{"compound": "the gas-phase dissociation MgMe(NH2)⁺ → MgMe + NH2⁺", "method": "ωB97M-V//ωB97X-D3(BJ)", "remark": "not checked against measurements", "reaction energy for dissociation at 0 K [eV]": 6.38}
{"compound": "the gas-phase dissociation PCl2(NHtBu)⁺ → PCl2⁺ + NHtBu", "method": "ωB97M-V//ωB97X-D3(BJ)", "remark": "not checked against measurements; the ion is at best metastable", "reaction energy for dissociation at 0 K [eV]": 3.24}
{"compound": "reaction PtI4⁺(g, rearranged) → PtI3(g) + I⁺(g)", "method": "ωB97M-V//ωB97X-D3(BJ)", "remark": "not checked against measurements; includes a large, rough spin-orbit shift", "reaction energy for dissociation at 0 K [eV]": 3.28}
{"compound": "unimolecular decomposition of isolated Te(SH)⁻ to SH⁻ and atomic Te", "method": "ωB97M-V//ωB97X-D3(BJ)", "remark": "not checked against measurements", "reaction energy for dissociation at 0 K [eV]": 2.00}
{"compound": "dissociation of WCl5(OH2)⁻ into WCl4(OH2) and Cl⁻ in the gas phase", "method": "ωB97M-V//ωB97X-D3(BJ)", "remark": "not checked against measurements", "reaction energy for dissociation at 0 K [eV]": 2.50}
{"compound": "the gas-phase dissociation TeF⁻ → Te⁻ + F", "method": "ωB97M-V//ωB97X-D3(BJ)", "remark": "not checked against measurements", "reaction energy for dissociation at 0 K [eV]": 3.71}
{"compound": "CH2I⁻(g) → CH2⁻(g) + I(g)", "method": "ωB97M-V//ωB97X-D3(BJ)", "remark": "not checked against measurements", "reaction energy for dissociation at 0 K [eV]": 3.21}
{"compound": "gas-phase dissociation Mo(MeCp)(CO)⁺ → Mo(MeCp) + CO⁺", "method": "ωB97M-V//ωB97X-D3(BJ)", "remark": "not checked against measurements", "reaction energy for dissociation at 0 K [eV]": 10.14}
{"compound": "gas-phase dissociation InH(OMe)2⁻ → InH(OMe)⁻ + OCH3", "method": "ωB97M-V//ωB97X-D3(BJ)", "remark": "not checked against measurements", "reaction energy for dissociation at 0 K [eV]": 2.25}
{"compound": "the gas-phase dissociation IrCp(cod)⁻ → Ir(cod)⁻ + Cp", "system": "cod: 1,5-cyclooctadiene", "method": "ωB97M-V//ωB97X-D3(BJ)", "remark": "not checked against measurements; the ion is at best metastable", "reaction energy for dissociation at 0 K [eV]": 3.93}
{"compound": "dissociation of TaCl2(OH)⁺ into TaCl2 and OH⁺ in the gas phase", "method": "ωB97M-V//ωB97X-D3(BJ)", "remark": "not checked against measurements; a ground state's spin is unsure", "reaction energy for dissociation at 0 K [eV]": 11.28}
{"compound": "gas-phase dissociation CoCl2(py)⁻ → CoCl(py)⁻ + Cl", "system": "py: pyridine", "method": "ωB97M-V//ωB97X-D3(BJ)", "remark": "not checked against measurements; a ground state's spin is unsure; spin-contaminated", "reaction energy for dissociation at 0 K [eV]": 4.23}
{"compound": "the gas-phase dissociation SiCl3(NHtBu)⁺ → SiCl3⁺ + NHtBu", "method": "ωB97M-V//ωB97X-D3(BJ)", "remark": "not checked against measurements", "reaction energy for dissociation at 0 K [eV]": 3.43}
{"compound": "gas-phase dissociation CuCp(PF3)⁺ → CuCp⁺ + PF3", "method": "ωB97M-V//ωB97X-D3(BJ)", "remark": "not checked against measurements", "reaction energy for dissociation at 0 K [eV]": 1.43}
{"compound": "gas-phase dissociation Zr(NMe2)2(OH)2⁺ → Zr(NMe2)2(OH) + OH⁺", "method": "ωB97M-V//ωB97X-D3(BJ)", "remark": "not checked against measurements", "reaction energy for dissociation at 0 K [eV]": 11.37}
{"compound": "gas-phase dissociation CuCp(PMe3)⁺ → CuCp⁺ + PMe3", "method": "ωB97M-V//ωB97X-D3(BJ)", "remark": "not checked against measurements", "reaction energy for dissociation at 0 K [eV]": 2.82}
{"compound": "gas-phase dissociation W(CO)4(CNMe)⁺ → W(CO)4⁺ + CNMe", "system": "CNMe: methyl isocyanide", "method": "ωB97M-V//ωB97X-D3(BJ)", "remark": "not checked against measurements; far from the other functionals", "reaction energy for dissociation at 0 K [eV]": 2.85}
{"compound": "gas-phase dissociation HfMeCl⁺ → HfMe⁺ + Cl", "method": "ωB97M-V//ωB97X-D3(BJ)", "remark": "not checked against measurements; spin-contaminated", "reaction energy for dissociation at 0 K [eV]": 4.56}
{"compound": "the gas-phase dissociation MnO3⁻ → MnO2 + O⁻", "method": "ωB97M-V//ωB97X-D3(BJ)", "remark": "not checked against measurements; unsure, as CCSD(T) disagrees; the double hybrid and the other functionals disagree", "reaction energy for dissociation at 0 K [eV]": 5.81}
{"compound": "dissociation of TiCl3(OH)⁻ into TiCl2(OH) and Cl⁻ in the gas phase", "method": "ωB97M-V//ωB97X-D3(BJ)", "remark": "not checked against measurements; unsure, as CCSD(T) disagrees", "reaction energy for dissociation at 0 K [eV]": 2.69}
{"compound": "the gas-phase dissociation Nb(OEt)3⁻ → Nb(OEt)2⁻ + OEt", "method": "ωB97M-V//ωB97X-D3(BJ)", "remark": "not checked against measurements; a structure keeps a stray imaginary mode; the ion is at best metastable", "reaction energy for dissociation at 0 K [eV]": 3.61}
{"compound": "gas-phase dissociation MoMeCl2⁺ → MoCl2 + CH3⁺", "method": "ωB97M-V//ωB97X-D3(BJ)", "remark": "not checked against measurements", "reaction energy for dissociation at 0 K [eV]": 3.74}
{"compound": "reaction TiCl3(O2CH)⁺(g, rearranged) → TiCl2(O2CH)(g) + Cl⁺(g)", "method": "ωB97M-V//ωB97X-D3(BJ)", "remark": "not checked against measurements", "reaction energy for dissociation at 0 K [eV]": 5.38}
{"compound": "the gas-phase dissociation InMe3(OMe2)⁺ → InMe2(OMe2) + CH3⁺", "method": "ωB97M-V//ωB97X-D3(BJ)", "remark": "not checked against measurements", "reaction energy for dissociation at 0 K [eV]": 5.13}
{"compound": "RhClBr2⁻(g) → RhBr2⁻(g) + Cl(g)", "method": "ωB97M-V//ωB97X-D3(BJ)", "remark": "not checked against measurements; a ground state's spin is unsure", "reaction energy for dissociation at 0 K [eV]": 2.76}
{"compound": "loss of a neutral Te atom from gaseous TeO⁺ to give O⁺", "method": "ωB97M-V//ωB97X-D3(BJ)", "remark": "not checked against measurements", "reaction energy for dissociation at 0 K [eV]": 8.02}
{"compound": "TeOF2⁻(g) → TeF2⁻(g) + O(g)", "method": "ωB97M-V//ωB97X-D3(BJ)", "remark": "not checked against measurements", "reaction energy for dissociation at 0 K [eV]": 4.04}
{"compound": "the gas-phase dissociation IrCl2Br⁺ → IrCl2⁺ + Br", "method": "ωB97M-V//ωB97X-D3(BJ)", "remark": "not checked against measurements; a ground state's spin is unsure", "reaction energy for dissociation at 0 K [eV]": 2.29}
{"compound": "the gas-phase dissociation SiH3(NEtMe)⁺ → SiH2(NEtMe)⁺ + H", "method": "ωB97M-V//ωB97X-D3(BJ)", "remark": "not checked against measurements", "reaction energy for dissociation at 0 K [eV]": 1.96}
{"compound": "gas-phase dissociation SiH2MeCl⁺ → SiHMeCl⁺ + H", "method": "ωB97M-V//ωB97X-D3(BJ)", "remark": "not checked against measurements", "reaction energy for dissociation at 0 K [eV]": 0.60}
{"compound": "the gas-phase dissociation MoO2(acac)⁺ → MoO2 + acac⁺ (rearranged)", "system": "acac: acetylacetonato", "method": "ωB97M-V//ωB97X-D3(BJ)", "remark": "not checked against measurements", "reaction energy for dissociation at 0 K [eV]": 6.25}
{"compound": "gas-phase dissociation Zr(OMe)4⁺ → Zr(OMe)3⁺ + OCH3", "method": "ωB97M-V//ωB97X-D3(BJ)", "remark": "not checked against measurements", "reaction energy for dissociation at 0 K [eV]": 1.69}